crystal & space group & system & functional & remark & result \\
\hline
C$_6$Hf$_3$NbTa$_2$ & P$\bar{1}$ & P-for-C substitution (P$_{\mathrm{C}}$) (next to 3 Hf, 2 Nb and 1 Ta), 1 of 12 replaced & rev-vdW-DF2 & - & DOS within ~0.4 eV of E$_F$ 0.299 states/eV per atom \\
Co$_8$Rh & I4/mmm & - & HISS & doubtful: the cells may be in different spin or electronic states, so their differences needn't come from the stated change & DOS within ~0.4 eV of E$_F$ 0.255 states/eV per atom; spin polarization P close to the Fermi level -12.95 %; max. atomic spin moment m$_s$ 2.125 Bohr magnetons \\
D022 tantalum trialuminide & I4/mmm & Li-for-Al substitution (Li$_{\mathrm{Al}}$) (site 1 of 2), 1 of 27 replaced & rev-vdW-DF2 & - & DOS within ~0.4 eV of E$_F$ 0.246 states/eV per atom \\
BaCuPt & P$\bar{6}$m2 & La-for-Ba substitution (La$_{\mathrm{Ba}}$), 1 of 8 replaced & PBEsol & - & DOS within ~0.4 eV of E$_F$ 0.434 states/eV per atom \\
ordered InP$_{0.5}$Sb$_{0.5}$ & P3m1 & Se-for-P substitution (Se$_{\mathrm{P}}$), 1 of 9 replaced & HSE06 & - & DOS within ~0.4 eV of E$_F$ 0.119 states/eV per atom \\
molybdenum mononitride (MoN) & P3m1 & - & rVV10 & - & DOS within ~0.4 eV of E$_F$ 0.577 states/eV per atom \\
AuCu$_4$Gd & F$\bar{4}$3m & - & OFR2 & - & DOS within ~0.4 eV of E$_F$ 0.487 states/eV per atom; spin polarization P close to the Fermi level -8.55 %; max. atomic spin moment m$_s$ 6.689 Bohr magnetons \\
La$_3$P$_2$Rh$_9$ & P$\bar{3}$m1 & - & PBEsol & - & DOS within ~0.4 eV of E$_F$ 0.597 states/eV per atom \\
CuInLa & P31m & Sn-for-In substitution (Sn$_{\mathrm{In}}$), 1 of 9 replaced & HSE06 & - & DOS within ~0.4 eV of E$_F$ 0.507 states/eV per atom \\
AsIr$_4$La$_2$P$_3$ & P$\bar{4}$m2 & neutral Ir self-interstitial (Ir$_{\mathrm{i}}$), simulation box of 30 atoms & r²SCAN+D3(BJ)-ATM & - & DOS within ~0.4 eV of E$_F$ 0.381 states/eV per atom \\
PtCu3 & Pm-3m & Cr substituting for Cu, 1 in 24 & PBEsol & - & DOS within ~0.4 eV of E$_F$ 0.477 states/eV per atom; spin polarization P close to the Fermi level 17.79 %; net μ$_{spin}$ per cell 2.982 Bohr magnetons; max. atomic spin moment m$_s$ 2.678 Bohr magnetons \\
CsCu$_4$S$_3$ & P4/mmm & - & LDA & - & DOS within ~0.4 eV of E$_F$ 0.504 states/eV per atom \\
CuNbRu$_2$ & P4/mmm & - & PBEsol & - & DOS within ~0.4 eV of E$_F$ 0.907 states/eV per atom \\
CuAl2-type NiTa$_2$ & I4/mcm & - & PBEsol & - & DOS within ~0.4 eV of E$_F$ 0.904 states/eV per atom; Voigt–Reuss–Hill shear modulus 90.63 GPa; VRH Young's modulus 240.8 GPa; C11 350.0 GPa; C12 204.1 GPa; C13 149.0 GPa \\
CoCu$_2$Ni$_2$ & I4mm & - & r²SCAN+rVV10 & - & DOS within ~0.4 eV of E$_F$ 0.875 states/eV per atom; spin polarization P close to the Fermi level -62.86 %; max. atomic spin moment m$_s$ 1.962 Bohr magnetons \\
UCoAl & P-62m & - & LDA & - & DOS within ~0.4 eV of E$_F$ 1.702 states/eV per atom; spin polarization P close to the Fermi level 28.25 %; max. atomic spin moment m$_s$ 0.799 Bohr magnetons \\
Zr2Pd9Al & P4/mmm & - & r2SCAN & - & DOS within ~0.4 eV of E$_F$ 0.299 states/eV per atom \\
GePdSiTi$_2$ & Pmc2$_1$ & - & PBEsol & - & DOS within ~0.4 eV of E$_F$ 0.626 states/eV per atom; Voigt–Reuss–Hill shear modulus 92.66 GPa; VRH Young's modulus 233.2 GPa; highest Γ-point phonon frequency of the simulation cell 411.1 cm^-1; alloy formation enthalpy from the P4/mbm parent compounds Ti$_2$PdSi$_2$ and Ti$_2$PdGe$_2$ 1.816 meV atom⁻¹; ν$_H$ 0.258 \\
ordered CuS$_{0.5}$Te$_{0.5}$ & I$\bar{4}$2d & - & TM & - & DOS within ~0.4 eV of E$_F$ 0.690 states/eV per atom \\
FeNi$_5$Pt$_2$ & Cmmm & neutral Ni vacancy (V$_{\mathrm{Ni}}$) (site 3 of 3), simulation box of 32 atoms & PBEsol & - & DOS within ~0.4 eV of E$_F$ 1.209 states/eV per atom; spin polarization P close to the Fermi level -38.41 %; net μ$_{spin}$ per cell 26.31 Bohr magnetons; max. atomic spin moment m$_s$ 2.990 Bohr magnetons \\
BCaRu$_2$Zn$_2$ & P4/mmm & Au-for-Ru substitution (Au$_{\mathrm{Ru}}$), 1 of 8 replaced & HSEsol & - & DOS within ~0.4 eV of E$_F$ 0.281 states/eV per atom \\
PtS$_2$SnTe$_2$ & P3m1 & Ga-for-Sn substitution (Ga$_{\mathrm{Sn}}$), dopant: Ga, 25% & rev-vdW-DF2 & - & DOS within ~0.4 eV of E$_F$ 0.233 states/eV per atom \\
D03 AlCu$_3$ & - & Pb-for-Al substitution (Pb$_{\mathrm{Al}}$), 1 of 8 replaced & PBEsol & - & DOS within ~0.4 eV of E$_F$ 0.277 states/eV per atom \\
Ag$_2$PtSr$_5$ & P$\bar{1}$ & - & r²SCAN+rVV10 & - & DOS within ~0.4 eV of E$_F$ 0.560 states/eV per atom \\
Au$_2$Ga$_2$Zn & P6$_3$/mmc & - & PBEsol & - & DOS within ~0.4 eV of E$_F$ 0.355 states/eV per atom \\
AlCr$_3$ & Pm$\bar{3}$n & Pb-for-Al substitution (Pb$_{\mathrm{Al}}$), 1 of 8 replaced & r2SCAN & - & DOS within ~0.4 eV of E$_F$ 0.678 states/eV per atom \\
Al$_2$Cu$_2$HfPd$_2$Zr & P$\bar{4}$m2 & neutral Al antisite on the Cu site (Al$_{\mathrm{Cu}}$), simulation box of 32 atoms & vdW-DF2 & - & DOS within ~0.4 eV of E$_F$ 0.338 states/eV per atom \\
Ga$_4$La$_2$Pd$_3$Sn & P$\bar{4}$m2 & neutral H interstitial defect (H$_{\mathrm{i}}$), simulation box of 30 atoms & r²SCAN+D3(BJ)-ATM+SOC & - & DOS within ~0.4 eV of E$_F$ 0.469 states/eV per atom \\
Ti3Pd4 & R-3 & Cu substituting for Pd (8-fold site), 1 in 16 & HSE06 & - & DOS within ~0.4 eV of E$_F$ 0.563 states/eV per atom \\
CTaTi & R3m & neutral C vacancy (V$_{\mathrm{C}}$) (site 1 of 2), simulation box of 24 atoms & rMS-RPBEl & - & DOS within ~0.4 eV of E$_F$ 0.626 states/eV per atom \\
β-molybdenum digermanide & I4/mmm & Mn-for-Mo substitution (Mn$_{\mathrm{Mo}}$), 1 of 9 replaced & LDA & - & DOS within ~0.4 eV of E$_F$ 0.318 states/eV per atom; spin polarization P close to the Fermi level 2.97 %; net μ$_{spin}$ per cell 1.959 Bohr magnetons; max. atomic spin moment m$_s$ 2.401 Bohr magnetons \\
Mo$_3$Re$_2$S$_{10}$ & Cm & neutral Re vacancy (V$_{\mathrm{Re}}$) (site 2 of 2), simulation box of 30 atoms & r²SCAN+SOC & doubtful: the average over energy may be far from the value at the Fermi level itself, and can even change the other way & DOS within ~0.4 eV of E$_F$ 0.289 states/eV per atom \\